{"formula": "monoclinic Mo2Y5O12", "sg": "#12", "case": "Va_O^0 defect", "xc": "r²SCAN", "M_tot(with vacancy) − M_tot(pristine) [μ_B]": 0.00}